Within r2SCAN+rVV10, In(NMe2)3 adsorbed on bare bixbyite In2O3(111) (molecular adsorption, coverage 0.56 nm⁻²) is found to have a net Bader charge of the adsorbate of 0.20 e and a vacuum energy level shift on adsorption of -0.89 eV.

the gas-phase ion-pair formation e⁻ + n-C3F7OCH3 → CH3OCF2CFCF3⁺ (rearranged) + F⁻ + e⁻ (parent molecule: heptafluoropropyl methyl ether) was studied in ωB97M-V//ωB97X-D3(BJ) (remark: not checked against measurements), where its 0 K thermochemical limit for the reaction equals 9.21 eV.

Within LAK on r2SCAN geometries, an O atom (bonded to 2 In and 1 Zn at 2.02 to 2.14 Å) in amorphous In-Ga-Zn-O (In:Ga:Zn = 4:2:3) (defect-free, melt-quenched sample 2) (remark: such values missed their lab check; a learned potential made the glass) is found to have a ¹⁷O C_Q of 2.78 MHz.

The reaction WF6 → WF5* + F* (dissociative adsorption) on unpassivated W(110) surface (1.13 nm² supercell) was studied in transition-state theory on RPBE//r2SCAN+rVV10 (remark: r2SCAN+rVV10 missed its lab check on barriers; a barrierless path may exist), where its log10 of the rate constant in s⁻¹ from the adsorbed state at 100 °C equals 10.3, its log10 of the rate constant in s⁻¹ from the adsorbed state at 200 °C equals 10.7, its log10 of the rate constant in s⁻¹ from the adsorbed state at 300 °C equals 11.0 and its log10 of the rate constant in s⁻¹ from the adsorbed state at 400 °C equals 11.2.